Computed values

crystal & system & functional & normal component of the GeCl kinetic energy after 163.48 fs [eV] & normal component of the GeCl kinetic energy after 211.18 fs [eV] \\
\hline
Si$_{0.5}$Ge$_{0.5}$(100)-2×1 passivated with one chlorine atom per dimer atom & recoil ejection of GeCl from the surface, single trajectory, recoil energy 7.903 eV, whole GeCl group kicked along the outward surface normal, 3 Ge–Si bonds to the surface, group's Ge atom 2.09 Å below the topmost atom, 1.22 nm² cell, 0 K & r²SCAN molecular dynamics & 0.81 & 0.49 \\